Calculated properties

| Crystal | Symmetry | Case | Theory | Remark | Result |
|---|---|---|---|---|---|
| Ni3Ag3Au2In16 | I222 | - | r2SCAN+rVV10 | doubtful: it includes the strain energy of another functional's geometry | mixing energy relative to Ag₃AuIn₈ and Ni₃AuIn₈ in the Ibam structure 22.32 meV atom⁻¹ |
| RuIrCo₄ | Amm2 | - | SevenNet-0 (machine-learned potential) | - | K0 230 GPa |
| Fe₂CoNi | R3m | (11-20) facet, slab thickness = 4.9 Å | hybrid DFT (HSE06) | - | theoretical E_gap 0.00 eV |
| ordered W₀.₇₅Mo₀.₂₅ | I4/mmm | (100) facet, slab thickness = 4.5 Å | hybrid DFT (HSE06) | doubtful: it includes the strain energy of another functional's geometry | surface energy γ 3.45 J m⁻² |